Calculated properties

crystal & space group & case & method & remark & result \\
\hline
wurtzite GaN & P63mc & Sc on Ga's site next to a vacancy of N, net spin 0 μB at charge +3 and 1 μB at charge +2, in a metastable form at charge +2 & r2SCAN & the pair isn't bound at some charges; one vibration describes it poorly; one charge would lose its carrier to a band; such values missed their lab check & Huang–Rhys factor S for relaxation in charge state +3 from the geometry of charge state +2 23; effective phonon energy ħΩ in charge state +3, along the +3/+2 configuration coordinate 26 meV; Huang–Rhys factor S for relaxation in charge state +2 from the geometry of charge state +3 44; effective phonon energy ħΩ in charge state +2, along the +3/+2 configuration coordinate 22 meV; emission FWHM at 0 K for electron capture in charge state +3 0.33 eV \\
ZnO & - & germanium at the zinc position, q = +2, defect density 1×10²⁰ cm⁻³, without phonon-carrier scattering & PBEsol (partly with r²SCAN force constants) + T-matrix and Boltzmann transport & the same calculation in r2SCAN missed its lab check on dopants that give free carriers; the defect's scattering is probably a little low & average phonon-defect scattering rate at 1.5 THz 1.3 ns⁻¹; average phonon-defect scattering rate at 2 THz 4.6 ns⁻¹; average phonon-defect scattering rate at 3 THz 40 ns⁻¹; average phonon-defect scattering rate at 4 THz 44 ns⁻¹ \\
wurtzite AlN with Zn on 8.33% of the cation sites and Si on 8.33% of the cation sites & - & (0001) film at 0% biaxial strain, one quasi-random Al40Zn4Si4N48 cell, uniform polarization reversal through the layered hexagonal structure & r²SCAN+rVV10 & this method missed its lab check; real films switch at far lower fields & forward-switching intrinsic E$_{c}$, from the steepest gradient of the energy–polarization path 39.1 MV/cm; intrinsic coercive field from the maximum slope of the switching path, backward 39.8 MV/cm \\
single gas-phase pair of neutral Cr and Ta atoms & - & pair energy minus the sum of the isolated-atom energies, lowest state found & scalar-relativistic r²SCAN & not checked against measurements; lacks spin-orbit coupling, which matters here & V(r = 1.6 Å) 1.554 eV; V(r = 1.8 Å) -1.260 eV; V(r = 2 Å) -1.768 eV \\
single gas-phase pair of neutral Kr and Os atoms & - & energy: CM frame, scattering: classical, potential: repulsive part, state: lowest found & scalar-relativistic LDA & not checked against measurements & transport cross-section σ$_{tr}$ at E = 100 eV 4.91 Å²; transport cross-section σ$_{tr}$ at E = 300 eV 3.21 Å²; transport cross-section σ$_{tr}$ at E = 1000 eV 1.83 Å²; transport cross-section σ$_{tr}$ at E = 3000 eV 1.01 Å² \\
ZrB$_{2}$ & #191 & AlB$_{2}$-type crystal, [1$\bar{1}$00] shear loading on (0001), cell otherwise free to relax & r2SCAN & - & lowest phonon frequency at 14% shear strain (small-supercell wavevectors, translational modes excluded, negative if imaginary) 4.04 THz; lowest phonon frequency at 21% shear strain (small-supercell wavevectors, translational modes excluded, negative if imaginary) 2.28 THz \\
gaseous GeH(OH) & - & name: hydrido(hydroxo)germanium & ωB97M-V without VV10//ωB97X-D3(BJ) & not checked against measurements & electronic contribution to the mean static polarizability 5.85 Å³ \\
amorphous InGaZnO4 of low density (4.75 g/cm³) & - & O atom (bonded to 2 Ga and 1 Zn; 3.37 Å from the defect) at an O vacancy holding one H (charge -1; as H on metal; the missing O was bonded to 3 In; nearest metals In at 2.0 Å, In at 2.2 Å, In at 2.3 Å, Ga at 3.2 Å and Zn at 3.6 Å) & LAK on r²SCAN geometries & such values missed their lab check; a learned potential made the glass; it may ionize in a larger cell; metals trap two of the electrons, and in HSE06 such forms are almost never as stable as charge +1 & ¹⁷O NMR quadrupolar coupling parameter C_Q 5.31 MHz \\